Computed values

Formula  Space group  Case  measured  Functional  Remark  Result
Tl4Zr2Si3O12  R-3c  -  -  hybrid DFT (HSE06)  -  theoretical lowest direct bandgap 3.25 eV; theoretical SOC-corrected band gap 2.95 eV
hexagonal potassium niobium oxide KNbO2  P63/mmc, No. 194  -  -  DFT (r2SCAN)  -  shear modulus μ 88 GPa; Young's modulus E 221 GPa
tetragonal Mn4Ir6Ga3 intermetallic  I4/mmm, No. 139  -  -  DFT (r2SCAN)  -  net magnetic moment μ 0.00 μB per atom
triclinic SrSb3S3Br5(10-2) surface  P1, No. 1  -  -  r2SCAN+rVV10  -  surface energy per unit area 0.26 J m-2
monoclinic yttrium copper oxide YCu3O6  C2/m, No. 12  -  -  r2SCAN+U+rVV10  -  shear modulus μ 52 GPa; Young's modulus E 138 GPa
triclinic TlLa15In15RhO48  P1, No. 1  -  -  hybrid DFT (HSE06)  -  cell volume per atom 13.8 Å³ per atom
orthorhombic magnesium scandium rhenium nitride MgScReN4  Cmcm, No. 63  -  -  DFT (r2SCAN)  -  bulk modulus 153 GPa
ZrMo2O8  Pmn21  -  ZrMo2O8 (α, P-31c): bulk modulus 17 GPa  DFT (r2SCAN)  -  bulk modulus 58 GPa
rhombohedral potassium strontium bismuth telluride KSr7Bi3Te3(10-10) surface  R3, No. 146  -  -  r2SCAN+rVV10  may be polar  surface energy per unit area 0.67 J m-2
hexagonal Fr2Si4O9  P63/m, No. 176  -  -  HSEsol  -  cell volume per atom 13.3 Å³ per atom
monoclinic AcSBr  P21/c, No. 14  -  -  r2SCAN+rVV10  -  net magnetic moment μ 0.00 μB per atom
tetragonal barium hafnium oxide Ba3Hf2O7  I4/mmm, No. 139  -  -  r2SCAN, with faces that a learned potential relaxed and DFT didn't  -  nanoparticle formation energy ΔE_f at a size of 5 nm, using slab models relaxed only with a machine-learned interatomic potential -3.378 eV/atom
Y8AlSi2O16(AsO4)  P1  -  -  DFT (r2SCAN)  -  cell volume per atom 13.7 Å³ per atom
tetragonal RaAc11Sb4Te8  P4/mmm, No. 123  -  -  r2SCAN+rVV10  -  shear modulus μ 26 GPa; Young's modulus E 67 GPa
monoclinic Lu2Hf3 intermetallic  P21/m, No. 11  (010) face  -  DFT (r2SCAN)  -  WF 3.92 eV
trigonal rubidium hafnium nitride RbHf5N6  P-3m1, No. 164  -  -  DFT (r2SCAN)  -  formation energy ΔE_cp relative to the most competing phases 35 meV/atom; N(E_F) 0.22 per eV per atom